Calculated properties

Cd8SSe7 in Pm
functional: PBEsol
mean atomic volume: 27.8 A^3/atom